Calculated properties

| crystal | space group | system | method | work function [eV] |
|---|---|---|---|---|
| Mn3VTe8 | - | Cr atom occupying a Mn lattice site in a sheet, site fraction 1/9 | HSE06 | 5.37 |
| (101)-oriented GaPdRhBa2 surface | P4/nmm | film thickness 8.5 Å | r2SCAN | 2.68 |
| (101)-oriented Cu5AgPt4 surface | P4/mmm | film thickness 8.1 Å | r2SCAN | 4.81 |
| CuAg8 | - | slab model of the (100) surface, t_film ≈ 9 Å, surface ∥ parent {731}_cubic, outermost Ag → Au | PBEsol | 4.66 |